Calculated properties

compound; symmetry; method; formation energy [eV/atom]
GeSSe; P3m1; PBE+D3(BJ); -0.23